Calculated properties

We ran PBEsol on the Fe interstitial in 4H-carborundum (4H polytype, neutral defect with 2 unpaired electrons) (remark: from a small supercell, whose images affect the defect strongly; rough, as its distortion may be an artifact of one k-point) and found that its d_NN(Fe–C) is 1.87 Å, its k_stretch(Fe–C) for the nearest C is 11.2 eV/Å², its Fe–C distance to the 2nd nearest C atom is 1.99 Å, its Fe–C stretching force constant for the 2nd nearest C atom is 9.5 eV/Å², its Fe–C distance (3rd nearest C atom) is 2.02 Å and its Fe–C stretching force constant for the 3rd nearest C atom is 11.3 eV/Å².